{"formula": "CsRbCdNiF6", "sg": "F-43m", "case": "spins alternating (111) planes", "xc": "GGA-PBEsol", "atomic volume [Å^3/atom]": 15.4}